With r2SCAN+rVV10, we obtain for a shorted capacitor of wurtzite Al0.67Sc0.33N (0001) between Pt(111) electrodes (8 cation planes thick, ordered alloy with zigzag chains of the rarer cation, at -1% biaxial strain, fcc Pt strained to fit the film, abrupt single-domain model, at the interface that the polarization points away from) (remark: not checked against measurements) an Al(film)–Pt(electrode) contacts per unit interface area of 11.1 per nm², a shortest contact distance between film Al and electrode Pt atoms of 3.04 Å and a ⟨d⟩ of Al(film)–Pt(electrode) contacts of 3.06 Å.
With r2SCAN+rVV10, we obtain for a shorted capacitor of wurtzite AlN (0001) between Pt(111) electrodes (6 cation planes thick, fcc Pt strained to fit the film, abrupt single-domain model, at the interface that the polarization points toward) (remark: not checked against measurements; an electrode reconstructed) an Al(film)–Pt(electrode) contacts per unit interface area of 24.0 per nm², a shortest contact distance between film Al and electrode Pt atoms of 2.53 Å and a ⟨d⟩ of Al(film)–Pt(electrode) contacts of 2.72 Å.